Simulation summary

At the DFT-PBEsol level, Ga3Ni5Sc8 (Pm-3m, No. 221) shows a G of 41 GPa and a Young's modulus (Y) of 108 GPa.

According to DFT-r2SCAN, AgTiVO5 (P21/m) has a mass density of 4.75 g/cm3, a decomposition energy (negative if stable) of 59 meV per atom and a crystal binding energy relative to isolated atoms of 5.65 eV atom⁻¹.

According to r2SCAN+rVV10, FeRh3Bi12 (R-3) has a largest atomic magnetic moment of 2.02 Bohr magnetons, a net magnetization of 0.00 T, an abs(P(E_F)) of 0.00 % and a ferromagnetic stabilization energy relative to the lowest competing magnetic order of -8 meV per magnetic atom.

At the r2SCAN+U level, GaSc2CuO6 (Ibca, No. 73) shows a mass density of 4.85 g/cm3.

According to the RPA on the volume (on r2SCAN's orbitals), Th4Sr2H13 (P3m1, No. 156) has a V_RPA of 13.23 A^3/atom.

According to DFT-r2SCAN, Ga2CuSi2N5 (P-6m2, No. 187) has a calculated band gap of 1.4 eV.

At the DFT-r2SCAN level, the (01-15) surface of Ta3B (R-3c) shows a work function Φ of 3.8 eV.

According to r2SCAN+rVV10, the (100) surface plane of InRhO4H2 (Pm, No. 6) (remark: may be polar) has a surface energy σ of 1.4 J/m2.